Computed values

[DFT-PBE] trigonal Cs4IrPtF12 [P-3m1], neutral cesium vacancy defect (site 2 of 2), 36-atom cell, μi = μi(pure element): formation energy = 4.4 eV
[LAK] phenacite-type Ge3N4 (remark: doubtful: it includes the strain energy of another functional's geometry): ΔEf = -0.2 eV atom⁻¹ [expt.: Ge3N4 (phase not stated): formation enthalpy -68.2 kJ/mol (298 K)]